## AgZn3 in P-6m2, in the unit cell of Au3Ag
HISS results
calculated band gap: 0.00 eV
expt.: unstrained Ag0.25Zn0.75 (alloy, P63/mmc): band gap 0 eV (a metal, no gap)